* MnPdPtNi (space group #47): LAK magnetic moment 1.36 μ_B/atom
* PdFe2 (space group #15): PBE magnetic moment 1.93 μ_B/atom
* SrCoV3O8 (space group R-3m): r2SCAN magnetic moment 0.00 μ_B/atom
* cementite (Fe3C) (space group #62): LDA magnetic moment 1.47 μ_B/atom [experimental value: saturation moment per atom 1.2 μB (cementite, 291 K, average per Fe atom at 18 C)]
* Na2CuO2 (space group #71): PBEsol (remark: doubtful: the run may have ended in a false, metastable or unconverged electronic or spin state) magnetic moment 0.00 μ_B/atom
* NiZnSn2O6 (space group #146): PBE+U magnetic moment 0.00 μ_B/atom
* PbCrO3 (space group #221): TPSS (remark: not the ground state) magnetic moment 0.40 μ_B/atom
* PtMnFeO4 (space group #74): PBE+U magnetic moment 0.14 μ_B/atom